Simulation summary

Calculations on a neutral silver monovacancy (VAg) (14-fold site) in Ag3Pd4Te in No. 139 (calculated in a cell of 32 atoms) with MS-B86bl yield a DOS within ~0.4 eV of E_F of 0.456 states/eV per atom.

Calculations on a (10-10)-oriented surface of Ge2Rh3Zr in No. 194 (11.0 Å slab) with r2SCAN yield a DOS within ~0.2 eV of E_F of 0.425 states/eV per atom.

With HSE06, we obtain for a (110)-oriented surface of CrCs2F6Na in No. 225 (9.2 Å slab) a largest local spin magnetic moment μ_spin of 2.588 μB.

Calculations on a substitutional iridium impurity at the niobium site (IrNb) (site 2 of 2) in niobium(IV) selenide (NbSe2) in No. 194 (substituted fraction x = 1/12) with rVV10 (remark: doubtful) yield an energy of substitution of 1.91 eV.